First-principles data

crystal  space group  theory  density [g/cm³]  energy above competing phases [meV/atom]  cohesive energy [eV/atom]
LiBe4P3  No. 8  DFT-r2SCAN  2.08  26  3.80